crystal	symmetry	case	functional	remark	result
oxidation of the Ge–Sn linkage in the GeSn model compound Ge(OH)<sub>3</sub>–SnH<sub>3</sub> with AcOOH in H2O	-	3 further explicit waters, etchant at 1 mol/L, multistep oxidation	ωB97M-V/C-PCM//B3LYP-D4	this method missed its lab check	complexation free energy at 25 °C (reactant complex minus separated reactants) 21.6 kJ/mol; Gibbs energy of the first transition state relative to the separated reactants (Sn-O forms and Ge-Sn breaks, 25 °C) 81.3 kJ/mol; Gibbs energy of the reaction intermediate referenced to the infinitely separated reactants (after bond scission, with no group in its place, 25 °C) 67.2 kJ/mol; Gibbs energy of the second transition state relative to the separated reactants (Ge-O forms, O-O breaks and H transfer, 25 °C) 89.4 kJ/mol; Gibbs energy ΔG of the post-reactive complex relative to the reactants at infinite separation (25 °C) -343.7 kJ/mol
Ga<sub>2</sub>O<sub>3</sub> in the amorphous state	-	Ga atom (bonded to 5 O; 3.79 Å from the defect) at interstitial H (charge -1; as H on metal; nearest metals Ga at 1.5 Å, Ga at 2.3 Å, Ga at 3.0 Å, Ga at 3.4 Å and Ga at 3.5 Å)	r2SCAN	not checked against measurements; a learned potential made the glass; usually not the lowest form at this charge; includes a lasting rearrangement of the glass; without the cell's charged background, about 0.2 eV higher per unit of positive charge; with the core hole its sign may differ	initial-state contribution to the Ga 1s binding energy shift from the average over Ga atoms in the defect-free film -0.10 eV; initial-state contribution to the Ga 1s binding energy shift, referenced to the same atom with no defect present -0.18 eV
single lithium adatom on suspended monolayer WSe<sub>2</sub> (1H polytype) without defects	-	-	RPBE on r2SCAN+rVV10 geometries	the same calculation in r2SCAN+rVV10 missed its lab check	E<sub>ads</sub> at the most favorable site, referenced to the isolated atom, positive for binding 0.68 eV; relative energy of the permeation transition state (reference: isolated atom) 2.22 eV
third transition state in the aqueous oxidation of the Si-Si bond of SiH2(OH)-SiH3 (a cluster model of silicon) by H2O2	-	3 further explicit waters, etchant at 1 mol/L, multistep oxidation; at this point: Si-O forms, Si-Si breaks, O-O breaks and H transfer	B3LYP-D4/C-PCM	-	Si–Si_LG distance (LG: leaving group) 2.461 Å; imag. freq. (abs. value) 446 cm^-1
interstitial O at the coincidence interface of Si-terminated NiSi2(111) with Ta-terminated WC-type TaN(0001)	-	one solute atom per 0.88 nm², matched at 7:12 surface cells, rotated by 10.9°, TaN strained by -1% and -1%	PBEsol	the same calculation in r2SCAN missed its lab check; an idealized interface, with no sites tried inside the TaN; the conductor would break within itself first	Rice-Wang change in work of separation per solute atom, solute on the NiSi<sub>2</sub> fracture surface (negative if embrittling) 0.68 eV
gas-phase reaction GeCl3(OtBu) → GeCl3(OH) + Me2C=CH2	-	-	ωB97M(2)//PBE0-D3(BJ)	not checked against measurements	ΔH<sub>rxn</sub> at 298 K 68.3 kJ/mol
planar-constrained hexagonal h-AlN with 50% of the cations replaced by Sc	-	stress-free, one quasi-random Al24Sc24N48 cell	r2SCAN+rVV10	-	a-axis lattice parameter 3.498 Å; c-axis lattice constant 4.344 Å
near-interface O vacancy with added NH, for a-SiO<sub>2</sub> on a-InGaZnO<sub>4</sub>	-	0.8 Å into the amorphous InGaZnO4 from interface 1	TASK	one site in one model; includes a wider rearrangement of the stack; the same calculation in HSE06 missed its lab check	+2/0 trap level above the valence band edge of amorphous InGaZnO<sub>4</sub> 0.28 eV
Ti at the Σ9 (114)[1-10] symmetric tilt grain boundary in fcc Cu	-	one solute atom per 1.08 nm²	r2SCAN	only its sign was checked against measurements	Rice-Wang change in work of separation per solute atom, solute left in its as-cleaved position (negative if embrittling) 0.37 eV; solute-induced change in work of separation, without solute migration to a more stable surface site 0.05 J m⁻²
pristine W(110)	-	reaction HfI4 → HfI4* (between the inhibitors) at a full inhibitor layer of bis(dimethylamino)dimethylsilane (bound by SiMe2(NMe2)2 → SiC4H12N* + C2H6N*; 1.3 per nm²), 1.48 nm² cell, gas at 10 Pa	transition-state theory on rev-vdW-DF2//r2SCAN+rVV10	not checked against measurements; from a constrained structure, not a true saddle; the inhibitors move aside, over an unknown barrier; the top may be a constrained point on the way into the layer; with estimated vibrations	log10[k(250 °C)/s⁻¹] for the adsorbed precursor state reacting 0.8
rhombohedral Sb<sub>2</sub>Te<sub>3</sub>	R-3m	substitutional hydrogen on the tellurium site (H<sub>Te</sub>), on the 6c site with 3 Sb neighbours at a mean 3.00 Å	r2SCAN+rVV10	-	nearest-neighbor H-Sb distance (charge state +1) 1.79 Å; H off-site displacement, q = +1 1.19 Å; nearest-neighbor H-Sb distance (charge state -1) 1.74 Å; H off-site displacement, q = -1 1.38 Å
non-crystalline In–Ga–Zn oxide with [In]:[Ga]:[Zn] = 5:1:6	-	O atom (neighbours Ga at 1.94 Å (which has 4 O), Zn at 1.99 Å (4 O), Zn at 2.00 Å (4 O), Zn at 2.10 Å (4 O); 2.54 Å from the defect) at interstitial H (charge 0; as H on metal; nearest metals Ga at 1.8 Å, Zn at 2.6 Å, Zn at 2.7 Å, Ga at 2.7 Å and In at 3.1 Å)	r2SCAN	a learned potential made the glass; this form is never the stable one in HSE06	isotropic component of the ¹⁷O hyperfine tensor -30.3 MHz; smallest-magnitude principal component of the oxygen-17 hyperfine interaction -18.7 MHz; ¹⁷O HFC tensor principal value of intermediate magnitude -18.8 MHz; largest-magnitude ¹⁷O A-tensor principal component -53.6 MHz